Computed values

rev-vdW-DF2 gives an ordered monolayer of the phosphonic acid C2H7O3P (R-PO(OH)2 → RPO3H* + ½ H2, R = ethyl) on bare Ag(111) (3.47 molecules per nm², 1 per cell) a ⟨N_bonds⟩ (molecule–surface) of 3 per molecule and an average length of the bonds between the molecule's oxygen and surface silver of 2.39 angstrom.
rev-vdW-DF2 predicts that an ordered monolayer of the amine C6H7N (R-NH2 → RNH2*, R = phenyl) on adsorbate-free Ru(10-10) surface (4.36 molecules per nm², 2 per cell) has a ⟨N_bonds⟩ (molecule–surface) of 1 per molecule and an average length of the bonds between the molecule's nitrogen and surface ruthenium of 2.23 angstrom.
rev-vdW-DF2 predicts that an ordered monolayer of the sulfonic acid C6H6O3S (R-SO3H → RSO3* + H*, R = phenyl, H* on a surface anion) on bare La₂O₃(0001) in its hexagonal polymorph (4.99 molecules per nm², 2 per cell) (remark: includes a rearrangement of the surface) has a ⟨N_bonds⟩ (molecule–surface) of 4.5 per molecule and an average length of the bonds between the molecule's oxygen and surface lanthanum of 2.77 angstrom.
rev-vdW-DF2 gives an ordered monolayer of the thiol C6H6S (R-SH → RS* + H*, R = phenyl, H* on a surface anion) on unmodified ZrO₂(001) in the monoclinic phase (3.73 molecules per nm², 1 per cell) a ⟨N_bonds⟩ (molecule–surface) of 2 per molecule and an average length of the bonds between the molecule's sulfur and surface zirconium of 2.87 angstrom.